Calculated properties

crystal & space group & theory & high-frequency dielectric constant & lattice contribution to the static dielectric constant & index of refraction & linear birefringence & optical reflectivity at photon energies below Eg & electronic dipole polarizability [Å³ per formula unit] \\
\hline
NbRhGe & F-43m & DFT-r2SCAN & 20.4 & 8.78 & 4.52 & 0.000 & 0.407 & 10.8 \\